Calculated properties

Crystal  Space group  Case  Method  Remark  Surface energy γ [J/m2]
ZrAl3-type Pd$_{3}$Tl  -  (116) face  r²SCAN  -  1.27
Ba$_{4}$HfO$_{6}$  No. 167  (11-20) face  r²SCAN  -  0.66
InO$_{6}$Sc$_{3}$  No. 54  (110) face  r²SCAN  -  1.43
N$_{2}$TaY  No. 62  (111) face  r²SCAN  -  1.77
RePt2  P63/mmc  (10-12) surface  r²SCAN  -  2.23
MoPt2-type Pt$_{2}$V  -  (015) face  r²SCAN  -  2.20
CsPd$_{2}$Sb$_{2}$  No. 12  (001) face  r²SCAN  -  0.26
Au$_{4}$Bi$_{6}$C$_{9}$Zr$_{12}$  No. 12  (001) face  r²SCAN  -  0.20
Li2HgSn2F12  Cmm2  (001) surface  r²SCAN+rVV10  may be polar  0.39
O$_{5}$SiSnZn  No. 11  (20-1) face  r²SCAN  -  1.00
Ba$_{2}$P$_{2}$Zn  No. 72  (100) face  r²SCAN  -  0.37
trilithium tantalate  No. 217  (310) face  r²SCAN  -  0.87
Hf$_{2}$Hg$_{2}$N  No. 164  (01-12) face  r²SCAN  -  1.25
Hf$_{4}$RhRu$_{3}$  No. 229  (110) face  r²SCAN  -  2.19
NaAlSi  P63/mmc  (0001) surface  r²SCAN  -  0.42
Mg$_{4}$O$_{16}$TeW$_{3}$  No. 3  (100) face  r²SCAN  -  2.94
ZrSb2  Pnma  (210) surface  r²SCAN  -  0.75
B$_{9}$CaLi  No. 12  (001) face  r²SCAN  -  2.01
CuIrTe$_{2}$  No. 58  (100) face  r²SCAN+rVV10  -  0.67
Al$_{3}$CuSc$_{2}$  No. 166  (01-15) face  r²SCAN  -  1.62
Nb$_{4}$PtZn$_{2}$  No. 65  (221) face  r²SCAN  -  2.25
ordered Hg$_{0.5}$Zn$_{0.5}$Se  No. 122  (110) face  r²SCAN+rVV10  -  0.42
Cu$_{6}$Ge  No. 166  (20-25) face  r²SCAN  -  1.49
GaB4As5  I-4  (100) surface  r²SCAN+rVV10  -  1.46
ZrTi2O6  P1  (011) surface  r²SCAN  -  1.19
F$_{4}$Li$_{2}$Zn  No. 227  (100) face  r²SCAN  -  0.70
NaMgZnAlTe4  I-4  (110) surface  r²SCAN  -  0.35
L12 NbRu$_{3}$  -  (110) face  r²SCAN  -  2.71
potassium tetracyanidocuprate(I)  No. 161  (11-20) face  r²SCAN+rVV10  -  0.37
ordered Hf$_{0.5}$Zr$_{0.5}$O$_{2}$  No. 115  (101) face  r²SCAN+rVV10  -  1.51
AgBeLiS$_{4}$Si  No. 82  (100) face  r²SCAN  -  0.55
Al$_{2}$FeOs$_{2}$Ti  No. 164  (0001) face  r²SCAN  -  2.27